Task: estimate the r2SCAN result for Ni4Zn3Ge (space group Im-3m).
Answer: density 8.94 g/cc, ΔE vs. competing phases 19 meV/atom, atomization energy per atom 3.60 eV per atom and density of states at the Fermi level 0.50 per eV per atom

Q: What does r2SCAN give for CsPbAsO4 (space group C2)?
A: The density is 4.66 g/cc, the ΔE vs. competing phases is 93 meV/atom and the atomization energy per atom is 4.09 eV per atom.

Q: What does r2SCAN give for Na2Tl (space group P-3m1)?
A: The density is 4.92 g/cc, the ΔE vs. competing phases is 34 meV/atom, the atomization energy per atom is 1.52 eV per atom and the density of states at the Fermi level is 0.50 per eV per atom.

Task: estimate the r2SCAN result for Na<sub>7</sub>Li<sub>2</sub>Ca<sub>3</sub>O<sub>4</sub> (space group P-3m1).
Answer: density 1.74 g/cc, atomization energy per atom 3.24 eV per atom and density of states at the Fermi level 0.188 per eV per atom

Q: What does r2SCAN+rVV10 give for LiBeB4N5 (space group Pbcm)?
A: The density is 2.17 g/cc, the ΔE vs. competing phases is 22 meV/atom and the atomization energy per atom is 6.26 eV per atom.

In experiments on ZrBe2 (P6/mmm), the density is 4.429 g/cm³ (X-ray density).
Q: What does r2SCAN give for ZrBe<sub>2</sub> (space group P6/mmm)?
A: The density is 4.43 g/cc, the atomization energy per atom is 4.62 eV per atom and the density of states at the Fermi level is 0.559 per eV per atom.

Task: estimate the r2SCAN+rVV10 result for BaSb<sub>3</sub> (space group C2/m).
Answer: density 6.00 g/cc, ΔE vs. competing phases -18 meV/atom, atomization energy per atom 3.35 eV per atom and density of states at the Fermi level 0.12 per eV per atom

Task: estimate the r2SCAN+rVV10 result for NaInBr<sub>2</sub> (space group Cmcm).
Answer: density 4.27 g/cc, ΔE vs. competing phases 27 meV/atom and atomization energy per atom 2.93 eV per atom

Q: What does r2SCAN give for Na2C2O4 (space group Fddd)?
A: The density is 2.31 g/cc, the ΔE vs. competing phases is 33 meV/atom and the atomization energy per atom is 5.23 eV per atom.

Task: estimate the r2SCAN result for LiAu<sub>5</sub> (space group Cmmm).
Answer: density 16.38 g/cc, ΔE vs. competing phases -3 meV/atom, atomization energy per atom 3.36 eV per atom and density of states at the Fermi level 0.25 per eV per atom

In experiments on Li2CN2 (I4/mmm), the density is 1.51 g/cm³ (tetragonal).
Q: What does r2SCAN+D4 give for Li<sub>2</sub>CN<sub>2</sub> (space group I4/mmm)?
A: The density is 1.55 g/cc and the ΔE vs. competing phases is -363 meV/atom.

Q: What does r2SCAN give for HfPtSi (space group Pnma)?
A: The density is 13.92 g/cc, the ΔE vs. competing phases is -98 meV/atom, the atomization energy per atom is 6.76 eV per atom and the density of states at the Fermi level is 0.07 per eV per atom.

Q: What does r2SCAN+rVV10 give for Be<sub>2</sub>AlAsSe<sub>2</sub> (space group Pmn2<sub>1</sub>)?
A: The density is 4.06 g/cc, the ΔE vs. competing phases is 47 meV/atom and the atomization energy per atom is 4.11 eV per atom.

Task: estimate the r2SCAN+rVV10 result for ArHfCl3 (space group P63/mmc).
Answer: density 3.94 g/cc, ΔE vs. competing phases 35 meV/atom, atomization energy per atom 3.76 eV per atom and density of states at the Fermi level 0.05 per eV per atom

Task: estimate the r2SCAN result for Li<sub>2</sub>PtSb (space group F-43m).
Answer: density 8.75 g/cc, ΔE vs. competing phases -21 meV/atom, atomization energy per atom 3.57 eV per atom and density of states at the Fermi level 0.30 per eV per atom

Task: estimate the r2SCAN+D4 result for ScOBr (space group Pmmn).
Answer: density 3.83 g/cc and ΔE vs. competing phases -32 meV/atom

Task: estimate the r2SCAN result for Li4Ba3CaAs4 (space group P63/mmc).
Answer: density 4.18 g/cc, ΔE vs. competing phases 34 meV/atom and atomization energy per atom 3.33 eV per atom

Measurements on CsCaBr3 (Pm-3m) find a density of 3.72 g/cm³ (Eu2+-doped).
Q: What does r2SCAN+rVV10 give for cubic perovskite CsCaBr<sub>3</sub>?
A: The density is 3.79 g/cc, the ΔE vs. competing phases is -14 meV/atom and the atomization energy per atom is 3.74 eV per atom.

Q: What does r2SCAN give for α-PbAlO(BO<sub>3</sub>)?
A: The density is 6.32 g/cc, the ΔE vs. competing phases is -30 meV/atom and the atomization energy per atom is 5.96 eV per atom.

When KNbO3 (rhombic, Amm2) is measured, the density is 4.64 g/cm³.
Q: What does r2SCAN give for KNbO<sub>3</sub> (space group R3)?
A: The density is 4.00 g/cc, the ΔE vs. competing phases is 59 meV/atom and the atomization energy per atom is 5.88 eV per atom.

Q: What does r2SCAN give for BaW<sub>2</sub>P<sub>2</sub> (space group I4/mmm)?
A: The density is 9.00 g/cc, the atomization energy per atom is 5.55 eV per atom and the density of states at the Fermi level is 0.43 per eV per atom.

Task: estimate the r2SCAN result for LaGaH (space group Cmcm).
Answer: density 6.02 g/cc, ΔE vs. competing phases 35 meV/atom and density of states at the Fermi level 0.44 per eV per atom

Task: estimate the r2SCAN+rVV10 result for K<sub>2</sub>TlTaS<sub>4</sub> (space group Cmc2<sub>1</sub>).
Answer: density 4.34 g/cc, ΔE vs. competing phases 11 meV/atom and atomization energy per atom 4.35 eV per atom

Q: What does r2SCAN give for LaNiSn<sub>3</sub> (space group I4mm) (nonmagnetic calculation)?
A: The density is 7.64 g/cc, the atomization energy per atom is 4.20 eV per atom and the density of states at the Fermi level is 0.267 per eV per atom.